Computed values

| Crystal | Functional | Remark | Result |
|---|---|---|---|
| P21/m Ta2Se3(10-1) on I4/mmm Bi2O2Se(103) | r2SCAN+rVV10 | this method failed a lab check: work of separation | work of separation 0.561 J/m² |
| InSb(110)/CsPbCl3(110) stack | r2SCAN+rVV10 | - | work of separation 0.364 J/m²; shortest distance across 2.64 Å; interface dipole 0.507 eV |
| hexagonal BN(0001)/Ge(111) stack | r2SCAN+rVV10 | - | work of separation 0.325 J/m²; shortest distance across 3.18 Å; interface dipole -0.558 eV |
| W2C(101)/hexagonal YSi2(11-20) stack | r2SCAN+rVV10 | - | work of separation 3.55 J/m²; shortest distance across 2.49 Å; contact potential 0.516 eV |